Co4Pd3Ni3 (space group P3m1), -2% uniaxial strain along [11-20] by BEEF-vdW → net magnetic moment μ 0.97 μB per atom
tetragonal Zn₂Ni₉Fe (space group P4/mmm), -3% equibiaxial strain in (001), other strain components zero by r2SCAN → net magnetic moment μ 0.62 μB per atom